DFT results

- Zn₆S₂Se₃Te (P4̄m2, No. 115), neutral zinc vacancy (V(Zn)) (site 3 of 3), 24-atom cell: HSE06 calculated widest gap near the Fermi level 2.192 eV, calculated gap between filled and empty levels 0.000 eV
- EuTiO₃Cl(100) surface (C2/m, No. 12), 9.3 Å film: PBEsol+SOC density of states within about 0.2 eV of the Fermi level 1.089 states/eV per atom, largest spin moment on one atom 5.999 μB, largest orbital moment on one atom, in size 0.927 μB